[LDA] ZrNi4P2 (P42/mnm), neutral point defect v_Ni, 28-atom supercell, elemental reference states (remark: doubtful: it includes the strain energy of another functional's geometry): formation energy = 1.53 eV
[HSE06] NiAsS (P213), neutral point defect S_As, 24-atom supercell, elemental reference states (remark: doubtful: it includes the strain energy of another functional's geometry): formation energy = 0.61 eV
[r²SCAN] PdAuSnBi (P3m1), neutral Pd-on-Au antisite, 36-atom cell, from the pure elements: formation energy = -0.51 eV
[HSE06] Cu6InSi (Pmm2), neutral point defect v_In, 32-atom supercell, elemental reference states (remark: doubtful: it includes the strain energy of another functional's geometry): formation energy = 1.22 eV
[r²SCAN] Ti5Ru2C3 (R-3m), neutral point defect Ru_Ti (site 3 of 3), 40-atom supercell, elemental reference states: formation energy = 1.64 eV
[r²SCAN] Ba2LaRuO6 (R-3), neutral point defect Co_i, 30-atom supercell, elemental reference states (remark: not the ground state; doubtful): formation energy = 2.45 eV
[LDA] Au3InSnBi (R3), neutral point defect In_Bi, 24-atom supercell, elemental reference states (remark: doubtful: it includes the strain energy of another functional's geometry): formation energy = -0.06 eV
[r²SCAN+D3(BJ)] Sr6Ga5N (R-3c), neutral Sr vacancy, 24-atom cell, from the pure elements: formation energy = 1.94 eV
[PBEsol] Cd5ZnS2Se4 (Cm), neutral point defect Zn_i, 36-atom supercell, elemental reference states: formation energy = 1.77 eV
[AM05] BaMg4Ge2Si (P4/mmm), neutral point defect v_Si, 32-atom supercell, elemental reference states (remark: doubtful: it includes the strain energy of another functional's geometry): formation energy = 1.74 eV
[MACE-MPA-0 (machine-learned potential)] Mg2In9Ga (P4/mmm), neutral point defect Mg_i, 24-atom supercell, elemental reference states: formation energy = 0.18 eV
[optB88-vdW] InNiSb (F-43m), neutral point defect v_Sb, 24-atom supercell, elemental reference states (remark: doubtful: it includes the strain energy of another functional's geometry): formation energy = 0.92 eV
[r²SCAN] In3GaAl3N7 (R3m), neutral point defect v_In (site 3 of 3), 42-atom supercell, elemental reference states: formation energy = 5.76 eV
[PET-OMAD-S (machine-learned potential)] CsIn3 (F222), neutral point defect v_Cs (16-fold site), 24-site supercell, μ_In at the In-rich limit: formation energy = 0.48 eV
[HSE06] TiCu6Al6 (C2/m), neutral point defect Al_Cu (site 2 of 2), 26-atom supercell, elemental reference states (remark: doubtful: it includes the strain energy of another functional's geometry): formation energy = 0.49 eV
[r²SCAN] Sc4GaC2Sb (P-6m2), neutral point defect v_Sb, 32-atom supercell, elemental reference states: formation energy = 1.35 eV
[rev-vdW-DF2] Hf4Al3 (Cmmm), neutral point defect v_Hf (15-fold site), 28-site supercell, μ_Al at the Al-rich limit (remark: doubtful: it includes the strain energy of another functional's geometry): formation energy = 3.24 eV
[HSE06] MgMn2Pd5 (I4/mmm), neutral Mg vacancy, 32-atom cell, from the pure elements (remark: doubtful: it includes the strain energy of another functional's geometry): formation energy = 3.07 eV
[r²SCAN+D3(BJ)-ATM] ZrWN (P4/nmm), neutral point defect v_N, 24-atom supercell, elemental reference states: formation energy = 0.15 eV
[r²SCAN] Ta6Ru7 (R-3m), neutral point defect v_Ru (6-fold site), 52-site supercell, μ_Ta at the Ta-rich limit: formation energy = 1.56 eV
[r²SCAN+D4] Rb6AlSb3 (P21/m), neutral point defect Rb_i, 40-atom supercell, elemental reference states (remark: doubtful: it includes the strain energy of another functional's geometry): formation energy = 1.43 eV
[r²SCAN+D3(BJ)] Ag2GaSnSe4 (I-4), neutral point defect v_Ag (site 2 of 2), 40-atom supercell, elemental reference states: formation energy = -0.53 eV
[LDA] MgLaGa2Al (I-4m2), neutral point defect v_Mg, 25-atom supercell, elemental reference states (remark: doubtful: it includes the strain energy of another functional's geometry): formation energy = 1.07 eV
[PBEsol+D3(BJ)] HgZnTe2 (P1), neutral point defect Zn_i, 24-atom supercell, elemental reference states (remark: doubtful: it includes the strain energy of another functional's geometry): formation energy = 0.80 eV